Computed values

At the RPBE on r²SCAN+rVV10 geometries level, one Nb atom on free-standing monolayer 1T-HfSe2 with one Se vacancy in the upper face (remark: the same calculation in r2SCAN+rVV10 missed its lab check; may not be converged) shows an ETS for penetration vs. adatom on the pristine sheet of 1.68 eV.
According to rev-vdW-DF2 on r²SCAN+rVV10 geometries, a single Cr atom on free-standing graphene with a single C vacancy (biaxial tension, 2%) (remark: the same calculation in r2SCAN+rVV10 missed its lab check) has an energy at the most stable site relative to an adatom on the pristine sheet of -6.41 eV and an ETS for penetration vs. adatom on the pristine sheet of -3.73 eV.
According to rev-vdW-DF2 on r²SCAN+rVV10 geometries, one Pb atom on a free-standing 1H-MoSe2 sheet missing one complete MoSe_6 trigonal prism (remark: the same calculation in r2SCAN+rVV10 missed its lab check; the empty opening is metastable) has an energy at the most stable site relative to an adatom on the pristine sheet of -5.18 eV.
According to rev-vdW-DF2 on r²SCAN+rVV10 geometries, a single Na atom on free-standing graphene with a single C vacancy (biaxial tension, 2%) (remark: the same calculation in r2SCAN+rVV10 missed its lab check) has an energy at the most stable site relative to an adatom on the pristine sheet of -1.09 eV.
According to HSE06+rVV10 on r²SCAN+rVV10 geometries, Mo adatom on a free-standing 1T-HfSe2 monolayer with a nearest-neighbour Se divacancy across the layer, one vacancy in the top and one in the bottom face (remark: the same calculation in r2SCAN+rVV10 missed its lab check; the empty opening is metastable) has an energy at the most stable site relative to an adatom on the pristine sheet of -1.18 eV.